Simulation summary

With DFT (PBEsol), we obtain for the band of the O-H stretch of weakly hydrogen-bonded OH bonded to Si (the lower in wavenumber of 2 such; 2 modes per cell) at the reacting site after the step Zn-O-H* + HfCl4 → Zn-O-HfCl3* + HCl (earlier: ZnMe2 binds at O-H and loses Me as CH4, then H2O replaces the grafted group's Me with OH, releasing CH4) on hydroxylated α-cristobalite SiO₂(101) (single silanols, 4.9 OH/nm²) (simulation cell of 1.6 nm²) (remark: the product may have lower forms) a ⟨d⟩ of the stretching bonds of 0.983 angstrom.